DFT results

cubic ZrIr₃(100)/tetragonal MgF₂(110) interface by r2SCAN+rVV10 => shortest interatomic distance across the interface 2.15 angstrom, interface dipole 0.15 eV
tetragonal Sr₂ZnN₂(001)/monoclinic InGa₃N₄(010) [wurtzite (11-20)] interface by r2SCAN+rVV10 => work of separation 2.13 J m⁻², shortest interatomic distance across the interface 2.12 angstrom, interface dipole -4.22 eV
Zn0.8125Mg0.1875Te/AlSb on GaSb(110) by HSE06 with spin–orbit coupling => valence band step from AlSb to Zn₀.₈₁₂₅Mg₀.₁₈₇₅Te -0.584 eV, calculated energy gap of Zn₀.₈₁₂₅Mg₀.₁₈₇₅Te 2.085 eV, calculated energy gap of AlSb 1.433 eV
Cmc21 Al4CO4(110) on P-31m CaSb2O6(11-20) by r2SCAN+rVV10 with HSE06 band edges => valence band step from CaSb₂O₆ to Al₄CO₄ 1.66 eV, conduction band step from CaSb₂O₆ to Al₄CO₄ 2.06 eV
Ir(111) on CdF2(111) (fluorite structure) by r2SCAN+rVV10 => equilibrium interfacial distance d_0 2.13 angstrom
antifluorite Rh₂P(111)/tetragonal Bi₂O₂Se(101) interface by r2SCAN+rVV10 (remark: this method failed a lab check: work of separation) => work of separation 1.01 J m⁻²
Pa-3 PdAs2(100) on I4/m Ga2Te5(121) by r2SCAN+rVV10 with HSE06 band edges (remark: this method failed a lab check: a barrier's change between two metals on one substrate) => n-type barrier height 0.93 eV, p-type barrier height 0.56 eV
tetragonal Mo₂B(101)/rhombohedral MoS₂(0001) interface by r2SCAN+rVV10 => shortest interatomic distance across the interface 2.36 angstrom, interface dipole -0.74 eV